Simulation summary

With transition-state theory on r2SCAN+rVV10, we obtain for (dimethylamino)trimethylsilane adsorbed on hydroxylated m-ZrO2(-111), bridging OH coverage 4.5 nm⁻² (1.33 nm² supercell) (remark: not checked against measurements; includes a rearrangement of the surface) an Arrhenius E_des for intact molecular desorption at 250 °C of 0.99 eV, a log10 A (s⁻¹), molecular desorption, 250 °C of 19.0, a log10 of the first-order rate constant for molecular desorption in s⁻¹ at 150 °C of 7.2, a log10 of the first-order rate constant for molecular desorption in s⁻¹ at 250 °C of 9.5, a log10 of the first-order rate constant for molecular desorption in s⁻¹ at 350 °C of 11.0 and a log10 of the first-order rate constant for molecular desorption in s⁻¹ at 450 °C of 12.1.

With DFT-LDA, we obtain for P21/c HfO2 (ε_xx = ε_yy = -2% referred to the polar phase's (101) plane, this phase's own lowest-energy orientation) (remark: not checked against measurements; the monoclinic phase is strongly distorted) a smallest pseudocubic lattice constant of 4.878 angstrom, an intermediate pseudocubic lattice constant of 5.139 angstrom and a longest pseudocubic lattice constant of 5.414 angstrom.

Calculations on one CO2 molecule in amorphous carbon-doped silicon oxide (SiCOH) with a methyl/Si molar ratio of unity (represented by Si22C22O33H66) (saddle point at a single cell's diffusion bottleneck, whose center is 1.13 Å from the closest atom of the guest-free glass, closest contact d(O–H) = 2.30 Å) with r2SCAN+rVV10 (remark: the glass is a bond-switching model) yield a net charge of the molecule from Bader analysis of -0.05 e, a maximum intramolecular bond distance of 1.167 angstrom, a maximum displacement magnitude among the glass matrix atoms of 1.81 angstrom and a strain energy of the glass network of 0.50 eV.

Calculations on the etch step (*Si)SiH2F → *SiH + SiHF(g) (SiHF leaving) on Si(111) with a full layer of H, one on each top Si atom (1.15 nm² surface cell) with ωB97M-V//r2SCAN+rVV10 (remark: r2SCAN+rVV10 missed its lab check on barriers; the products lie above the transition state; the saddle covers only part of the step; the saddle may be that of another motion) yield an energy barrier of 1.88 eV and a maximum energy climb along the path through desorption, from any state to a later one of 2.22 eV.

With DD-PBE0 on r2SCAN geometries, we obtain for a single Ca impurity atom in glassy SiOₓ with x = 1.5 (E_F − E_VBM = E_g/2) (remark: not checked against measurements; the glass is a bond-switching model) a lowest-energy charge state of 2 e.

Calculations on Cr on Ge's site in diamond-cubic Ge (space group Fd-3m) (net spin 3 μB at charge -1 and 4 μB at charge -2) with HISS (remark: the carrier changes its orbital on the way; this level is far from its measurements; from an extrapolated curve; such barriers missed their lab check, and real ones can be far lower) yield a hole capture barrier E_b (classical, CCD, initial charge state q = -2) of 1.07 eV.

Calculations on an O atom (bonded to 2 Ga and 1 Zn; 2.81 Å from the defect) at an O vacancy holding one H (charge +1; as H on metal; the missing O was bonded to 2 Ga and 2 Zn; nearest metals Zn at 1.6 Å, Zn at 1.9 Å, Ga at 3.1 Å, Zn at 3.1 Å and Ga at 3.2 Å) in amorphous Ga-Zn-O with Ga:Zn = 1:1 with HSE06 on r2SCAN geometries (remark: such values missed their lab check; a learned potential made the glass; includes a lasting rearrangement of the glass) yield an electric quadrupole coupling constant C_Q of the O-17 nucleus of 6.24 MHz.

Calculations on Rh on Ga's site in InGaZnO4 (space group P2/m) (with its cations ordered, net spin 2 μB at charge 0 and 1 μB at charge -1) with DD-r2SCAN (remark: such values missed their lab check) yield a photoluminescence linewidth at 0 K for recombination of a valence-band hole with the defect in charge state -1 of 0.44 eV.

With r2SCAN+rVV10, we obtain for the reaction SiH3(NiPr2) → SiH2(NiPr2)* + H* (SiH3(NiPr2) = (diisopropylamino)silane) at a full inhibitor layer of (dimethylamino)trimethylsilane (bound by SiMe3(NMe2) → SiC5H14N* + ½ H2; 1.9 per nm²), less one molecule per cell, on bare Ru(0001) surface (1.57 nm² supercell) (remark: not checked against measurements) a reaction energy from the separated reactants to the adsorbed products of -4.08 eV.

Calculations on one H2 molecule in amorphous SiO2 with one OH group per six Si atoms (Si36O75H6 model) (transition state at a single cell's bottleneck: centre to nearest atom of the empty glass 2.32 Å, ring composition 11 Si and 11 O, shortest guest–glass separation H···O 2.25 Å) with r2SCAN+rVV10 (remark: the glass is a bond-switching model) yield a highest harmonic vibrational wavenumber of the guest in the rigid glass of 4450 cm-1, a 2nd largest harmonic wavenumber of the guest species with the host immobilized of 600 cm-1, a 3rd highest harmonic frequency of the guest (host atoms fixed) of 380 cm-1 and a 4th highest harmonic frequency of the guest (host atoms fixed) of 240 cm-1.

With r2SCAN+rVV10//rev-vdW-DF2, we obtain for the reaction P(CH3)2* → PCH3* + CH3* on Cu(111) (remark: not checked against measurements) a ΔE_rxn (species adsorbed separately) of 0.40 eV.

Calculations on the reaction Hf* + 4 F* + 3 HCl(g) → Hf vacancy + HfFCl3(g) + 3 HF(g) at a top Hf atom (originally bonded to 6 F) on amorphous-phase HfF4 (1.39 nm² surface cell) with HSE06-D3(BJ)//r2SCAN+rVV10 (remark: r2SCAN+rVV10 missed its lab check on which materials etch; one site of one small amorphous model) yield a ΔE_rxn per atom removed (overall reaction) of 3.10 eV.

Calculations on cleavage of the In(NCO)–NCO bond in gas-phase In(NCO)2 with PBE0-D3(BJ)//ωB97X-D3(BJ) (remark: not checked against measurements) yield a 0 K bond dissociation energy of 1.76 eV.

With B2GP-PLYP-D3(BJ)//ωB97X-D3(BJ), we obtain for the gas-phase dissociative ionization e⁻ + Hf(NHMe)(OMe)3 → Hf(OMe)3⁺ + NHMe + 2 e⁻ (remark: not checked against measurements) a thermodynamic energy threshold E_thr at 0 K of 10.09 eV.

Calculations on Hf(CH3)2Cp adsorbed on Si-terminated HfSi(210) (axes b < c < a) with optB88-vdW//rev-vdW-DF2 (remark: the same calculation in rev-vdW-DF2 missed its lab check) yield a formation energy referenced to solid Hf and gas-phase CH4 and H2 of 3.95 eV.

With RPBE//rev-vdW-DF2, we obtain for decomposition of adsorbed W(CH3)3 to adsorbed W(CH3)2 and adsorbed CH3 on the W(110) surface (remark: this method puts whole depositions too far uphill) a ΔE_rxn (species adsorbed separately) of -0.74 eV.

Calculations on interstitial Ta in HfZrO4 (space group Cmmm) (with the pure elements as reservoirs) with HSE06 hybrid DFT (remark: a lower state may be missing; a hybrid suits this metal reservoir poorly; not checked against measurements) yield an E_f(q = -3, E_F = E_VBM) of 19.84 eV.

With HSE06-D3(BJ)//r2SCAN+rVV10, we obtain for the reaction GeH3* → GeH2* + H* (decomposition of an adsorbed fragment; the group's H moves to a surface Si atom that is three or more bonds from its site, and its Ge atom bonds to a surface P atom that is two bonds from its site) at the two atoms of one dimer (Si-GeH3 and Si-H) on otherwise clean Si(001)-(2×1) with one P substituent in the nearest equivalent top site unbonded to the site (2.36 nm² surface cell) (remark: r2SCAN+rVV10 missed its lab check on barriers; a bare dimer is flat rather than buckled in some state; a spin crossing wasn't calculated; a structure isn't fully relaxed; its electronic state is in doubt) an activation energy E_a of 0.75 eV and a reverse activation energy of 0.96 eV.

With B2GP-PLYP-D3(BJ)//ωB97X-D3(BJ), we obtain for the gas-phase dissociation GaH(OiPr) → Ga(OiPr) + H (remark: not checked against measurements) a 0 K bond dissociation energy of 0.97 eV.

With PBE0-D3(BJ)//ωB97X-D3(BJ), we obtain for the gas-phase dissociative ionization e⁻ + GaH(NMe3) → GaH⁺ + NMe3 + 2 e⁻ (remark: not checked against measurements) a thermodynamic energy threshold E_thr at 0 K of 8.97 eV.

With DFT-LDA, we obtain for rutile TiO2 with 2 Al for Ti and 1 O vacancy in 8 formula units (lowest arrangement found, (110) film at +1% biaxial strain, space group Cm, the ideal rutile cell's axes a ≤ b) (remark: not checked against measurements; the cell is polar, so this may be a frozen ferroelectric's response; undoped rutile TiO2 comes out much too soft; includes local shifts around the defects) a polarization estimated from nominal ionic charges of 10.7 μC/cm2.

Calculations on O on N's site next to Si on N's site in β-Si3N4 (space group P63/m) (in its lowest form at each charge) with HSE06 hybrid DFT (remark: the supercell may bias an open shell's anisotropy; it may have changed its form; a charge isn't stable at this strain; not checked against measurements) yield a CTL (0/-1) referenced to the valence band edge, +2% in-plane biaxial strain on (001) of 4.254 eV.

Calculations on the gas-phase reaction NiHCl → Ni + HCl with PBE0-D3(BJ) (remark: not checked against measurements; a ground state's spin is unsure) yield a ΔH_rxn at 298 K of 174.8 kJ mol⁻¹ and a molar reaction entropy Δ_rS_m at 298 K and 1 bar of 95 J/(mol K).

Calculations on MoCl5 adsorbed on a full inhibitor layer of aniline (bound by aniline → C6H6N* + ½ H2; 2.6 per nm²), less one molecule per cell, on bare Mo(110) (1.54 nm² cell) with transition-state theory on optB88-vdW//r2SCAN+rVV10 (remark: not checked against measurements; with estimated vibrations) yield an Arrhenius E_des for intact molecular desorption at 400 °C of 5.71 eV, a log10 of the first-order rate constant for molecular desorption in s⁻¹ at 250 °C of -37.0, a log10 of the first-order rate constant for molecular desorption in s⁻¹ at 400 °C of -24.7 and a log10 of the first-order rate constant for molecular desorption in s⁻¹ at 550 °C of -16.9.